Simulation summary

MgGe2SnSe4 (Cmmm); PBEsol; average volume per atom: 22.5 Å³/atom
yttrium tantalum nitride Y₄TaN₅ (I4), (110) slab, 10.5 Å film; PBEsol; E_surf: 1.89 J m-2